Relaxed structures from a DFT study of rutile TiO2; (101) film clamped to the lattice of SnO2

They can include metastable forms, forms that only their symmetry keeps from distorting, and reference structures, such as a clean host or a free molecule. Many lattices were held, and may come from another functional. Learned potentials proposed many of the starting structures, and made any amorphous part.

A crystal, started in the rutile structure (16 O and 8 Ti atoms), relaxed in r2SCAN+rVV10 while clamped as a (101) film:
24
Lattice="4.7411 4.7472 -0.2705 4.7411 -4.747 -0.2705 -4.7291 -0.0003 -5.5901" pbc="T T T"
O -1.402 3.27 -5.779
O 3.899 0.915 -4.679
Ti 2.599 -2.347 -4.573
O 0.959 -0.914 -4.451
Ti 2.256 2.354 -4.545
O 0.991 3.832 -4.478
O -0.863 0.91 -4.404
Ti 4.771 0.171 -3.228
O 1.502 -3.292 -3.056
O 3.351 -1.478 -3.127
O 1.512 1.477 -3.073
O 3.34 3.296 -3.124
Ti 0.073 -0.176 -2.974
O 5.713 -0.921 -1.8
O 3.865 -3.836 -1.727
O 3.898 0.906 -1.748
Ti 2.516 -2.527 -1.636
Ti 2.319 2.532 -1.635
O 0.964 -0.886 -1.517
O 6.267 1.472 -0.422
Ti 4.633 -0.09 -0.29
O 3.344 -1.444 -0.216
O 1.497 1.47 -0.142
Ti 0.202 0.104 -0.036

A crystal, started in the rutile structure (16 O and 8 Ti atoms), relaxed in LDA while clamped as a (101) film:
24
Lattice="4.7117 4.7247 -0.2965 4.7117 -4.7243 -0.2965 -4.6862 -0.0006 -5.4941" pbc="T T T"
O -1.373 3.256 -5.698
O 3.879 0.907 -4.661
Ti 2.589 -2.342 -4.536
Ti 2.254 2.349 -4.508
O 0.97 -0.909 -4.402
O 0.993 3.811 -4.419
O -0.846 0.907 -4.346
Ti 4.757 0.169 -3.216
O 3.335 -1.468 -3.096
O 3.33 3.276 -3.106
O 1.494 -3.273 -3.041
O 1.51 1.465 -3.047
Ti 0.075 -0.172 -2.936
O 5.679 -0.915 -1.811
O 3.874 0.908 -1.754
O 3.844 -3.821 -1.742
Ti 2.505 -2.501 -1.633
Ti 2.311 2.508 -1.631
O 0.967 -0.885 -1.493
O 6.222 1.462 -0.467
Ti 4.617 -0.087 -0.316
O 3.323 -1.439 -0.224
O 1.487 1.467 -0.152
Ti 0.187 0.103 -0.034
